Simulation summary

HISS run on Ba4Ga4SnSe12 (space group P-421c), on the r2SCAN+rVV10 structure finished: computed band gap = 2.82 eV; vs expt.: band gap 2.16 eV (tetragonal)
HSE06 run on NaCeP2Se6 (space group P21/c, no. 14) finished: computed band gap = 2.98 eV